DFT results

Pb2SiN4 [I-42d] by PET-MAD-S 1.6 (machine-learned potential) => volume 14.1 Å³ per atom
ordered CdSe0.5Te0.5 [P3m1, No. 156], uniaxial [1-100] strain of -3% by AM05 (remark: doubtful: the gap is so narrow that the bands may be crossed or inverted) => computed band gap 0.12 eV
hafnium tin sulfide HfSnS4 [R-3m, No. 166] by DFT (PBEsol) => computed band gap 0.00 eV
CdSnS3 [R32], +3% shear strain between [0001] and [11-20] by DFT (PBEsol) (remark: doubtful: the k-mesh, or the interpolation on it, may be too coarse) => density of states within about 0.2 eV of the Fermi level 0.016 states/eV per atom